First-principles data

Within r2SCAN+rVV10, P63/mmc Ti2InN(0001) on P-3m1 SrMg2Bi2(0001) is found to have a shortest interatomic distance across the interface of 2.90 Å and an interface dipole of 2.14 eV.
In (101) deposited on NiPS3 (001) was studied in r2SCAN+rVV10, where its shortest interatomic distance across the interface equals 3.28 Å and its interface dipole equals -0.80 eV.
Within r2SCAN+rVV10, tetragonal YSi2 (001) deposited on cubic CdS (110) is found to have a shortest interatomic distance across the interface of 2.54 Å and an interface dipole of -0.19 eV.
P63/mmc Mg(0001) on P4/mbm KAlF4(001) was studied in r2SCAN+rVV10, where its shortest interatomic distance across the interface equals 3.69 Å and its interface dipole equals 0.52 eV.